[transition-state theory on HSE06-D3(BJ)//r2SCAN+rVV10] a-Al2O3 with a surface OH coverage of 7.2 per nm², WCl5 adsorbed on a full inhibitor layer of acetylacetone (enol) (bound by Hacac + OH* → C5H7O2* + H2O; 3.6 per nm²), less one molecule per cell,, 10 Pa gas pressure, 1.11 nm² cell (remark: not checked against measurements; one patch of a glass that a learned potential made; the slab has a lower form; with estimated vibrations): log10 of the equilibrium fractional coverage by the intact molecule, ignoring reactions (400 °C) = -5.5
[transition-state theory on HSE06-D3(BJ)//r2SCAN+rVV10] amorphous SiO2 with 4.1 OH per nm², Mo(CO)6 adsorbed on a full inhibitor layer of butyl(dimethylamino)dimethylsilane (bound by SiMe2(nBu)(NMe2) + H* → SiC6H15* + C2H7N; 2.1 per nm²), 1.45 nm² cell, gas at 10 Pa (remark: not checked against measurements; one patch of a glass that a learned potential made; the slab has a lower form; with estimated vibrations): log10 of the equilibrium fractional coverage by the intact molecule, ignoring reactions (250 °C) = -8.4
[transition-state theory on r2SCAN+rVV10] a-HfO2 with a surface OH coverage of 6.7 per nm², tetrakis(ethylmethylamido)hafnium adsorbed on a full inhibitor layer of aniline (bound by aniline + OH* → C6H6N* + H2O; 4.2 per nm²), 10 Pa gas pressure, 1.19 nm² cell (remark: not checked against measurements; crowded by its periodic images; one patch of a glass that a learned potential made; with estimated vibrations): log10 of the equilibrium fractional coverage by the intact molecule, ignoring reactions (250 °C) = -9.5
[transition-state theory on r2SCAN+rVV10] clean TiN(100) surface, (2,4-dimethylpentadienyl)(ethylcyclopentadienyl)ruthenium adsorbed on a full inhibitor layer of ethanol (bound by EtOH → C2H5O* + ½ H2; 6.7 per nm²), less one molecule per cell,, 10 Pa gas pressure, 1.78 nm² cell (remark: not checked against measurements; with estimated vibrations): log10 of the equilibrium fractional coverage by the intact molecule, ignoring reactions (250 °C) = -9.0